Calculated properties

Au2 Ni1 Sc3 (P-3m1), (10-10) face, d_slab = 12.1 Å by DFT-PBEsol → surface energy σ 1.4 J/m^2
Al2 Co1 Ni2 Ti1 (Cmmm), (010) face, d_slab = 12.4 Å by HISS → E_vac − EF 5.0 eV